First-principles data

| Formula | Symmetry | Functional | Bulk modulus [GPa] |
|---|---|---|---|
| ordered Mg0.5Hg0.25Zn0.25Te | Cm | PET-OMAD-S (machine-learned potential) | 38 |
| SrBa2YTe4 | P2/m | MACE-MPA-0 (machine-learned potential) | 36 |
| Nb8Re | I4/mmm | r2SCAN | 193 |
| HfZrAg | P4/mmm | PET-MAD-S 1.6 (machine-learned potential) | 100 |